Computed values

| Crystal | Space group | Method | Electron-phonon coupling strength |
|---|---|---|---|
| yttrium zirconium nickel phosphide (YZrNi2P2) | No. 194 | linear response in r2SCAN | 0.31 |